La3NiInS7 [P63] / HSE06 / calculated minimum direct band gap 3.03 eV
KBiTe2 [C2/c] / r²SCAN / G 7 GPa / Young's modulus 19 GPa
Rb6Al3H4F11 [Pmmm] / HSE06 / calculated minimum direct band gap 4.84 eV / calculated E_gap with SO coupling 4.84 eV
VIrGe [F-43m] / r²SCAN / cell volume per atom 16.2 Å^3/atom
Y2Si3O9 [P63/mcm] / HSE06 with spin-orbit coupling where it matters, over all directions / electron effective mass m* 0.58 m₀
K3TaS4 [Pnma] / r²SCAN+rVV10 / bulk modulus B 22 GPa
Na2BiSbSe4 [P2/m] / r²SCAN / cell volume per atom 26.4 Å^3/atom
MgZr12C8O8 [R-3m] / r²SCAN / G 93 GPa / Young's modulus 223 GPa